DFT results

1. monoclinic ZrO2, diffusion of interstitial Ge, neutral: RPA+ on r2SCAN's orbitals (remark: this method missed its lab check) E_m in the (1 0 0) plane 2.70 eV
2. α-quartz GeO2 [P3121, #152], diffusion of interstitial Cl, +1 charge state: DFT-HSE06 barrier to migration in the [0 0 1] direction 0.89 eV
3. θ-Al2O3, diffusion of interstitial N, -1 charge state: DFT-HSE06 (remark: this method missed its lab check) ΔE_m ([0 1 0] direction) 1.14 eV
4. 3C-SiC, diffusion of interstitial Mo, +1 charge state, unpaired electrons: 1: DFT-HSE06 (remark: this method missed its lab check) migration energy E_m for 3D transport 2.05 eV
5. monoclinic HfO2, diffusion of interstitial Ni, neutral: DFT-r2SCAN (remark: this method missed its lab check) E_m in the (1 0 0) plane 1.83 eV
6. diamond-cubic Si [Fd-3m, #227], v_{Si}-mediated Ga_{Si} diffusion, neutral, unpaired electrons: 1: DFT-HSE06 migration barrier for 3D percolation 1.53 eV, energy at the top of the highest solute-atom jump 0.30 eV
7. GaSb, Mn migration by the interstitial mechanism, zinc-blende, charge +2, unpaired electrons: 5: RPA+ on HSE06's orbitals migration energy E_m for 3D transport 0.48 eV
8. BN, Ru migration by the interstitial mechanism, zinc-blende, charge +2: RPA+ on r2SCAN's orbitals (remark: this method missed its lab check) migration energy E_m for 3D transport 3.61 eV